## one HF molecule on free-standing monolayer 1H-MoS₂ with a through-sheet S divacancy formed by the nearest top and bottom S vacancies
RPBE-D3(0) on r²SCAN+rVV10 geometries results
remark: r2SCAN+rVV10 missed its lab check on the few such cases measured; one such state, which may not be the lowest
dissociative chemisorption energy relative to the free gas molecule: -0.80 eV